Computed values

r2SCAN+rVV10 predicts that a neutral Cu monovacancy in CuIr2Ta (#139) (supercell of 32 atoms) has an average DOS within approximately ±0.4 eV of the Fermi level of 0.554 states/eV per atom.

DFT (LDA) predicts that SnAg2Pd3 (#12) has an average DOS within approximately ±0.4 eV of the Fermi level of 0.302 states/eV per atom.